Simulation summary

underdense amorphous InGaZnO4 of density 4.75 g/cm³, O atom (bonded to 2 In and 1 Ga; 2.68 Å from the defect) at interstitial H (charge -1; as H on metal; nearest metals Zn at 1.7 Å, In at 1.8 Å, Zn at 2.9 Å, In at 3.2 Å and Ga at 3.3 Å)
functional: HSE06 on r2SCAN geometries
remark: such values missed their lab check; a learned potential made the glass; usually not the lowest form at this charge
C_Q(¹⁷O): 5.56 MHz